Computed values

Calculations on monoclinic Zn<sub>2</sub>LiNaCs<sub>2</sub>O<sub>4</sub> (space group Cm, #8) with AM05 yield a mean electron effective mass of 0.31 m_e. With GGA-PBEsol, we obtain for rhombohedral Zn<sub>3</sub>Al<sub>2</sub>O<sub>6</sub> (zinc aluminum oxide) (space group R3m, #160) an elastic Debye temperature of 509.8 K. Calculations on Sr2SI2 (space group P-3m1) with vdW-DF2 yield a bulk modulus of 18 GPa. Calculations on orthorhombic SbNO (space group I2<sub>1</sub>2<sub>1</sub>2<sub>1</sub>, #24) with GGA-PBEsol yield an elastic Debye temperature of 186.6 K.